First-principles data

With DFT-r2SCAN, we obtain for Ag2HgGeSe4 (I-42m) a formation energy per atom of -0.2 eV/atom.